## Si0.5Ge0.5(100)-(2×1):Cl with one Cl per dimer atom, O atom (bonded to 2 Si of the surface; O-surface Si 1.62 to 1.64 Å) of reacted O3 (split into 2 × O (on Si) and O (on Ge and Si)), surface concentration Γ = 0.82 nm⁻²
PBEsol ΔSCF on r²SCAN+rVV10 geometries results
remark: one random arrangement of the alloy; other products may be lower
core-level O 1s binding energy (from the vacuum level of the adsorbate-free surface, calibrated to one measured line): 537.18 eV

## nonpolar orthorhombic Pbcn Hf0.5Zr0.5O2 co-doped with 6.25% Al on the cation sublattice and 3.12% F on the anion sublattice, no applied stress, one SQS realization with cell contents Hf15Zr15Al2O62F2
HSE06 on r²SCAN+rVV10 geometries results
remark: not checked against measurements
theoretical band gap (counting any defect levels): 6.16 eV

## hexagonal AlN (P63mc) with Se substituting for 2.78% of the N atoms (1.3×10²¹ cm⁻³), neutral dopants in periodic images, cell of undoped host at r2SCAN, Cs, no SOC
TASK on r²SCAN geometries results
remark: not checked against measurements
dopant scattering potential for electrons (rms matrix element times cell volume, between states 0.63 Å⁻¹ apart and 0.80 eV from the band edge): 49 eV Å³

## amorphous indium gallium zinc oxide with an atomic ratio of In:Ga:Zn = 4:1:1, O atom (bonded to 3 In; 2.96 Å from the defect) at an O vacancy holding one H (charge +1; as H on metal; the missing O was bonded to 2 In and 1 Ga; nearest metals Ga at 1.7 Å, In at 2.4 Å, In at 2.6 Å, In at 3.3 Å and In at 3.6 Å)
r2SCAN results
remark: such values missed their lab check; a learned potential made the glass
quadrupole coupling C_Q of ¹⁷O: 4.92 MHz
field-gradient asymmetry η: 0.62

## a shorted capacitor of polar (Pca21) Hf0.5Zr0.5O2 (111) between Ir(111) electrodes, 6 cation planes thick, ordered alloy, fcc Ir strained to fit the film, abrupt single-domain model, polarization counted from cubic fluorite, with 1/2 O added for each outermost cation at its top interface, polarized away from the top interface
TASK on r²SCAN+rVV10 geometries results
remark: not checked against measurements
shift of the top interface's electron barrier from the stoichiometric interface's: 0.89 eV

## (101) surface of α-cristobalite SiO2 with 4.9 Q³ silanols per nm², reaction O-Mg(C5H5)* + H2O2 → O-Mg(OOH)* + CpH (co-reactant's ligand exchange; following O-H* + MgCp2 → O-Mg(C5H5)* + CpH; the grafted Mg is bonded to one O and one OH of the surface), A_cell = 1.63 nm²
HSE06-D3(BJ)//r²SCAN+rVV10 results
remark: r2SCAN+rVV10 missed its lab check on barriers; a lower path may exist
activation barrier (from the adsorbed state): 0.50 eV
transition-state energy (relative to the separated reactants): -0.30 eV
reverse barrier (from the adsorbed products): 0.51 eV
overall barrier (largest rise from any state to a later one, desorption included): 0.70 eV

## HfSiO4 (#141), Si–P defect pair (Si_Hf–P_Si), minimum-energy configuration at every charge state
r2SCAN results
remark: not checked against measurements
relaxation volume (charge 0): -1.4 Å³

## amorphous HfO2 between Ti3AlC(001) electrodes, Al atom (bonded to 1 Cl at 2.24 Å and 8 Ti at 2.66 to 3.20 Å; bonded to the added Cl; 0.3 Å into the electrode from the electrode's outer plane) at Cl on O's site (1.9 Å into the amorphous HfO2 from the electrode's outer plane) in a stack
LAK ΔSCF on r²SCAN geometries results
remark: atoms' shifts narrowly missed their lab check; one small model of the interface; the stack's own moments are left out
core-level Al 2p binding energy (from the Fermi level, calibrated to one measured line): 72.60 eV

## [Ce(C3H5O3)(H2O)7]2+ cation in aqueous media, tricapped trigonal prismatic, doublet, ligand bound by 1 alcohol OH and 1 carboxyl O, protonated at coordinated alcohol O; ligand, in any protonation state: L-lactate
ωB97M-V/SMD//B3LYP-D4 with 12 explicit outer waters results
total intrinsic atomic orbital charge on the outer waters: 0.52 e

## Al4Sb3As (P-43m), interstitial Mn, an ordered alloy
DD-RSH-CAM results
remark: a lower state may be missing; a less sure level; this method missed its lab check on levels
zero phonon line (hole capture at charge +1): 0.89 eV
relaxation energy (hole capture at charge +1): 0.07 eV
emission peak if radiative (hole capture at charge +1): 0.81 eV
emission width at 300 K (hole capture at charge +1): 0.14 eV

## rock-salt MgO, Sc–Ga defect pair (Sc_Mg–Ga_Mg), charge -1, spin 1/2, about C2v symmetry, nucleus: Sc with 6 O at 2.15 to 2.32 Å, part of the defect and with the most spin
HSE06 results
remark: transition-metal guests' couplings missed their lab check; the orbital term is left out, and may be large
principal ⁴⁵Sc hyperfine value (smallest in size): -56.8 MHz
principal ⁴⁵Sc hyperfine value (middle in size): -61.5 MHz
principal ⁴⁵Sc hyperfine value (largest in size): -166 MHz
core-polarization part of the isotropic ⁴⁵Sc hyperfine coupling: -127 MHz

## P_Si–H complex near the Si(001)/HfSiO4 interface, at a depth of 3.2 Å in Si, measured from interface 1 between its upper (001) face and HfSiO4
HSE06 results
remark: one site in one model; its depth differs with its charge
net spin moment (charge state +2): 0.00 μB

## SiF3NH2 + NH3 → SiF2(NH2)2 + HF (gas-phase protonolysis)
r²SCAN-D4//ωB97X-D3(BJ) results
remark: the same calculation in ωB97M-V missed its lab check on activation energies; the saddle lies below the separated products
activation enthalpy at 298 K (from separated reactants, singlet path): 73.7 kJ/mol

## interstitial oxygen in amorphous gallium zinc oxide (Ga:Zn = 1:1), at a site where it rests at charge 0 as a peroxide ion, with O bonded to Zn at 1.96 Å, Zn at 2.07 Å, and O bonded to Zn at 2.03 Å, Zn at 2.16 Å, Zn at 2.19 Å, Zn at 2.42 Å
r2SCAN results
remark: a learned potential made the glass; not checked against measurements, and a related check on crystals missed; a single hole may be bound too weakly; one site in one model; may include the glass's own relaxation; a lower form of another sort isn't counted
transition level below conduction band (0/-1): 1.32 eV
transition level below conduction band (-1/-2): 1.44 eV
transition level above valence band (0/-1): 0.22 eV
transition level above valence band (-1/-2): 0.09 eV

## wurtzite BeO, W incorporated on the Be sublattice
HSE06 results
remark: a further charge may be stable
highest stable charge: 4 e
lowest stable charge: -4 e

## (210) SrO surface (#225), 16.2 Å thick slab, relaxed (1×1) surface cell, cleaved between planes 1.15 Å apart, both surfaces terminated by Sr and O, Sr atom 2.11 Å below the topmost atom
r2SCAN results
remark: may depend on the slab's thickness
outward displacement from the bulk site: 0.13 Å
lateral displacement from the bulk site: 0.03 Å
Bader charge: 1.53 e
shortest Sr-O distance: 2.435 Å

## 4H-SiC(0001), with one OH on each top Si atom, recoil ejection of C from the surface, PKA: C with 4 C–Si bonds to the surface, depth from topmost atom: 2.67 Å, direction: outward normal, cell: 0.98 nm², temperature: 0 K
RPBE on r²SCAN geometries results
remark: not checked against measurements
frozen-atom removal energy (to take neutral C far away with every atom frozen): 12.66 eV

## bare, unpassivated (-111) surface of the monoclinic polymorph of ZrO2, surface Zr atom (bonded to 7 O, and to S of the adsorbate; 1.5 Å below the adsorbate-free surface's top heavy atom) beside reacted MeSH (split into CH3S (on Zr) and H (on O)), surface concentration Γ = 0.75 nm⁻²
PBEsol ΔSCF on r²SCAN+rVV10 geometries results
remark: its lab check passed, but had no case like this; other products may be lower; less sure for a transition metal in a compound
core-level Zr 3d5/2 binding-energy shift (relative to the substrate's own line): 0.01 eV

## Al-W co-doped m-Hf0.5Zr0.5O2 (P21/c), 6.25 cat% Al and 3.12 cat% W, no applied stress, one SQS realization with cell contents Zr15Hf14Al2WO64
HSE06 on r²SCAN+rVV10 geometries results
remark: not checked against measurements
highest filled level relative to the polar Pca21 phase's (aligned at the anions): 0.06 eV
lowest empty level relative to the polar Pca21 phase's (aligned at the anions): -0.10 eV

## O elimination from cyclo[CH(O)CHCHCHCHCH]* to give C6H6* and O* on the (110) facet of W
rev-vdW-DF2 results
remark: this method missed its lab check
activation barrier from the adsorbed reactant: 0.21 eV

## a single Au adatom at a B step (with a triangular microfacet) of Ir(111)
transition-state theory on RPBE with r²SCAN+rVV10's prefactor results
remark: the same calculation in r2SCAN+rVV10 missed its lab check on barriers
rate per path of descending the step by a hop (25 °C): 7.8e+08 s⁻¹
rate per path of descending the step by a hop (100 °C): 3.4e+09 s⁻¹
rate per path of descending the step by a hop (250 °C): 1.8e+10 s⁻¹
rate per path of descending the step by a hop (400 °C): 4.7e+10 s⁻¹

## O-vacancy defect close to the Al2O3 (amorphous)/SnO(001) heterointerface, 2.7 Å into the amorphous Al2O3 from interface 1, total charge 0, reaction: the O vacancy + H2 → 2 H on its cations
HSE06+D3(BJ) results
remark: one path at one site in one model; not checked against measurements
energy of the initial state relative to the neutral site alone and H2 in the gas: -0.13 eV
energy of the transition state relative to the neutral site alone and H2 in the gas: 0.35 eV

## Ir substituted for one Si atom in the top plane of the Si-terminated hexagonal MoSi2(10-11) surface
r²SCAN+rVV10 on rescaled rev-vdW-DF2 geometries results
remark: the same calculation in rev-vdW-DF2 missed its lab check on pure metals; metastable, as a structure with a displaced host atom lies lower
substitution energy (Ir taken from solid Ir, Si returned to solid Si): 1.49 eV
segregation energy (from the like site 4.5 Å deep, negative if this site is favored): -0.44 eV

## InSb (F-43m) with Mg on 3.12% of the In sites (4.5×10²⁰ cm⁻³), periodic array of neutral dopants, at the undoped r2SCAN+rVV10 lattice, no spin-orbit coupling
r2SCAN results
remark: not checked against measurements
Fermi level below the valence band edge: 0.193 eV
Fermi level below the conduction band edge: 0.362 eV